We ran DFT-r2SCAN on intermetallic Y3Ni2Zn9 (Immm, #71) and found that its heat of formation is -0.37 eV per atom. We ran r²SCAN+rVV10 on Tl2Ce2MnSe6 (C2/m) and found that its heat of formation is -1.26 eV per atom. When intermetallic Mg3AgZn2 (P4/mmm, #123) is calculated with DFT-r2SCAN, the heat of formation is -0.12 eV per atom. When actinium mercury fluoride (Ac2HgF8) (C2/m, #12) is calculated with DFT-r2SCAN, the heat of formation is -3.73 eV per atom.